Calculated properties

non-crystalline In–Ga–Zn oxide with [In]:[Ga]:[Zn] = 1:1:4, O atom (bonded to 4 Zn; 2.74 Å from the defect) at an O vacancy holding one H (charge -1; as H on metal; the missing O was bonded to 4 Zn; nearest metals Zn at 1.1 Å, Zn at 1.6 Å, Zn at 2.2 Å, Zn at 3.2 Å and Zn at 3.3 Å) / HSE06 on r²SCAN geometries (remark: such values missed their lab check; a learned potential made the glass; metals trap two of the electrons, and in HSE06 such forms are almost never as stable as charge +1; includes a lasting rearrangement of the glass) / nuclear quadrupole coupling constant C_Q of ¹⁷O: 3.43 MHz